bare Cu(111) surface, reaction [CH3S]* + Ru(EtCp)2 → EtCp* + [CH3S]Ru(EtCp) (Ru(EtCp)2 = bis(ethylcyclopentadienyl)ruthenium) at a full inhibitor layer of methanethiol (bound by MeSH → CH3S* + ½ H2; 6.1 per nm²), less one molecule per cell,, 1.48 nm² supercell
functional: optB88-vdW//r²SCAN+rVV10
remark: not checked against measurements
E(separated products) − E(separated reactants): 2.61 eV

iodine–bismuth neutral-atom pair in isolation, lowest electronic state found, classical scattering, repulsive part of the potential, vs. center-of-mass energy
functional: scalar-relativistic CCSD(T)
remark: not checked against measurements
σ_MT(E = 100 eV): 6.44 Å²
σ_MT(E = 300 eV): 4.15 Å²

Si–C bond hydrolysis of the low-k SiCOH model cluster Si(OSiH3)3-CH3 in liquid water, microsolvated by 3 additional waters, in pure water, associative channel
functional: r²SCAN-D4/SMD//B3LYP-D4
remark: this method missed its lab check; a structure keeps a stray imaginary mode
G(adduct intermediate) − G(separated reactants) at 25 °C: 90.1 kJ mol⁻¹

a-SiOCN containing 11 at.% H (Si40O40N18C10H14 cell), reaction Si-O + HF → Si-F + H-O of one molecule with one Si-O bond, local geometry of one 1.64 Å bond selected for low product-state energy: target Si linked to 3 O and 1 C, outgoing O to 2 Si with a bridging angle of 144°
functional: transition-state theory on r²SCAN+rVV10
remark: not checked against measurements; the glass is a bond-switching model; no tunnelling or back reaction
decadic logarithm of the kinetic prefactor in s⁻¹ with the zero-point vibrational term at 25 °C: 13.9
log10 of the reaction rate constant k in s⁻¹ at 400 °C, starting from the molecular precursor state beside the bond: 9.5
log₁₀ of the pseudo-first-order rate constant per bond in s⁻¹, in equilibrium with gas at 1 bar and 400 °C: -1.0
decadic logarithm of the kinetic prefactor in s⁻¹ with the zero-point vibrational term at 400 °C: 13.3
log10 of the reaction rate constant k in s⁻¹ at 900 °C, starting from the molecular precursor state beside the bond: 11.0
log₁₀ of the pseudo-first-order rate constant per bond in s⁻¹, in equilibrium with gas at 1 bar and 900 °C: 1.7

pristine Ru(0001), Si atom (bonded to N and 3 C) of intact adsorbed trimethyl(pyrrolidino)silane, adsorption density 0.99 nm⁻²
functional: r²SCAN ΔSCF on r²SCAN+rVV10 geometries
remark: not checked against measurements
initial-state part of the Si 2p3/2 shift (relative to Si bonded to N and 3 C in gaseous SiMe3(NC4H8), after adding the adsorbate-free surface's work function): 2.27 eV

the reaction CNH* → NH* + C* on Si-terminated IrSi(011) (axes b < a < c)
functional: harmonic transition-state theory on optB88-vdW//rev-vdW-DF2
remark: the same calculation in rev-vdW-DF2 missed its lab check on barriers
log10(k_f/s⁻¹) at 200 °C: -10.4
log10(k_f/s⁻¹) at 300 °C: -6.3
log10(k_f/s⁻¹) at 400 °C: -3.4
300 °C reverse rate constant per site at unit coverages, log10(k/s⁻¹): 9.4

C2/m β-Ga2O3 with 8.33% In-for-Ga substitution (3.2×10²¹ dopants per cm³), uncharged dopants in a regular array, each next to 6 oxygen atoms, r2SCAN lattice as before doping, SOC ignored
functional: r²SCAN
remark: not checked against measurements
doping-induced valence band edge shift (aligned at the host cores): -0.035 eV
valence-band-edge spectral weight after doping: 94 %
indium character of the valence band edge: 0.7 %
ΔE_C on doping (host-core aligned): 0.020 eV
conduction-band-edge spectral weight after doping: 99 %
In contribution to the conduction band minimum: 7.2 %

fragmentation of gaseous ZnH(NH2)⁺ to Zn(NH2)⁺ and a neutral H atom
functional: ωB97M-V//ωB97X-D3(BJ)
remark: not checked against measurements
reaction energy for dissociation at 0 K: 2.53 eV